DFT results

Within PET-OMat-S (machine-learned potential), L10 PtFe (P4/mmm) (-0.8% biaxial strain in the (001) plane) (remark: not the ground state) is found to have an energy relative to the unstrained cell of 2.405 meV/atom and a mean in-plane stress, positive in tension of -3.841 GPa.
Within PET-OMat-S (machine-learned potential), W5Co (Cmmm) (-2.25% uniaxial strain along [100]) is found to have an energy relative to the unstrained cell of 6.568 meV/atom and a uniaxial stress, positive in tension of -5.595 GPa.
hexagonal Sc₆RuTe₂ (P6̄2m) (-1.5% uniaxial strain along [1-100]) was studied in r²SCAN, where its energy relative to the unstrained cell equals -1.898 meV/atom and its uniaxial stress, positive in tension equals -0.254 GPa.
wadsleyite-type zinc silicate (+1.5% biaxial strain in the (001) plane) was studied in PET-OMAD-S (machine-learned potential), where its energy relative to the unstrained cell equals 3.478 meV/atom and its mean in-plane stress, positive in tension equals 3.603 GPa.
monoclinic sodium octafluorotantalate (C2/c) (-2% biaxial strain in the (100) plane) was studied in r²SCAN, where its energy relative to the unstrained cell equals 3.185 meV/atom and its mean in-plane stress, positive in tension equals -1.855 GPa.
monoclinic C₁₆H₁₀HgN₄S₄ (C2) (-2.4% biaxial strain in the (001) plane, other dimensions held) was studied in PET-OMAD-S+D3(BJ) (machine-learned potential), where its energy relative to the unstrained cell equals 1.275 meV/atom and its mean in-plane stress, positive in tension equals -0.822 GPa.
orthorhombic aluminum tetraoxycarbide (Cmc2₁) (-1% biaxial strain in the (001) plane) was studied in PET-OMat-S (machine-learned potential), where its energy relative to the unstrained cell equals 1.904 meV/atom and its mean in-plane stress, positive in tension equals -2.405 GPa.
CdI2-type vanadium ditelluride (-3% biaxial strain in the (0001) plane) was studied in rev-vdW-DF2, where its energy relative to the unstrained cell equals 9.785 meV/atom and its mean in-plane stress, positive in tension equals -2.462 GPa.
orthorhombic InAl₃As₃P (Amm2) (+1.5% shear strain between [100] and [001]) was studied in PET-OMAD-S (machine-learned potential), where its energy relative to the unstrained cell equals 0.725 meV/atom and its shear stress equals 0.649 GPa.
trigonal silver aluminum sulfide (P3m1) (+0.5% uniaxial strain along [11-20]) was studied in AM05, where its energy relative to the unstrained cell equals 0.134 meV/atom and its uniaxial stress, positive in tension equals 0.516 GPa.
Within optB88-vdW, PdHF6 (C2/m) (+1.5% biaxial strain in the (001) plane, other dimensions held) is found to have an energy relative to the unstrained cell of 0.947 meV/atom and a mean in-plane stress, positive in tension of 0.737 GPa.
stannite copper zinc germanium selenide (I4̄2m) (+1% biaxial strain in the (100) plane) was studied in SevenNet-0+D3(BJ) (machine-learned potential), where its energy relative to the unstrained cell equals 0.621 meV/atom and its mean in-plane stress, positive in tension equals 0.461 GPa.